Computed values

compound; case; functional; remark; result
amorphous Si3N4 with 4.3 NH2 and 4.3 NH per nm²; "reaction [C5H8O2]H* + RuO4 → [C5H8O2]ORuO2(OH)* at a full inhibitor layer of pivalic acid (bound by tBuCOOH + NH2* → C5H9O2* + NH3; 3.4 per nm²), 1.16 nm² cell"; HSE06-D3(BJ)//r2SCAN+rVV10; "not checked against measurements; an unconfirmed saddle; its edge-sharing tetrahedra may be unusually reactive; one patch of a glass that a learned potential made; the slab has a lower form"; transition-state energy (relative to the separated reactants) 0.83 eV
gas-phase reaction MeCpH → cyclo[C(CH2)CH2CHCHCH] + H; MeCpH: 1-methylcyclopentadiene; RPBE//PBE0-D3(BJ); not checked against measurements; reaction enthalpy at 298 K 310.3 kJ/mol
A-La2O3; F substitutional on O, ground-state structure at each charge state q; r2SCAN; "unreliable, as a carrier is only weakly bound; not checked against measurements"; "lowest principal value of the elastic dipole (positive if it expands the crystal) (charge -1, Fermi level at the valence band top) 1.8 eV; middle principal value of the elastic dipole (positive if it expands the crystal) (charge -1, Fermi level at the valence band top) 7.9 eV; highest principal value of the elastic dipole (positive if it expands the crystal) (charge -1, Fermi level at the valence band top) 8.2 eV"
elementary step CH2* + O* → CH* + OH* on Ru(10-11); -; rev-vdW-DF2; not checked against measurements; reaction energy (each species adsorbed separately) -0.33 eV
rupture of the Si–N linkage of Si(NHSiH3)3–NH2 (a molecular model of silicon nitride) by HF and H3O⁺ acting together in water; 3 extra explicit H2O, [preassociated etchant] = 1 M, associative mechanism; ωB97M-V/SMD//B3LYP-D4; "this method missed its lab check; ωB97M-V's Si-N barriers are far below those from measured etch rates"; "gas-phase electronic part of the Gibbs energy barrier at 25 °C 32.6 kJ/mol; continuum solvation part of the Gibbs energy barrier at 25 °C 28.1 kJ/mol; zero-point part of the Gibbs energy barrier at 25 °C -13.4 kJ/mol; thermal enthalpy part of the Gibbs energy barrier at 25 °C 3.7 kJ/mol; entropic (-TΔS) part of the Gibbs energy barrier at 25 °C -10.4 kJ/mol"
amorphous SiO2 with 4.1 Si-CH3 groups/nm²; reaction C-H* + RuO4 → C-(RuO4·H)*, lateral cell area: 1.45 nm²; rev-vdW-DF2//r2SCAN+rVV10; "not checked against measurements; may include the release of crowding strain; one patch of a glass that a learned potential made; the slab may have a lower form"; reaction energy (from the separated reactants to the adsorbed products, with the surface annealed) -0.81 eV
gaseous SnCl3(NHMe); name: trichloro(methylamido)tin; ωB97M-V without VV10//ωB97X-D3(BJ); not checked against measurements; mean static electronic polarizability 14.9 Å³
hydroxylated α-Al2O3(0001) termination with 15.3 μ-OH/nm²; In atom (bonded to 3 C, and to O of the surface) of intact adsorbed InEt3, surface concentration Γ = 0.73 nm⁻²; PBEsol ΔSCF on r2SCAN+rVV10 geometries; not checked against measurements; core-level In 3d5/2 binding-energy shift (relative to In bonded to 3 C in gaseous InEt3) -1.96 eV